First-principles data

Crystal & Space group & Functional & net spin moment [μB per atom] \\
\hline
LiPd & P-6m2 & r²SCAN & 0.00 \\
Ga1 O3 P1 & #4 & r²SCAN & 0.00 \\
Rb2TlBiF6 & R3 & r2SCAN+rVV10 & 0.00 \\
HgI4 & C2/c & r2SCAN+rVV10 & 0.00 \\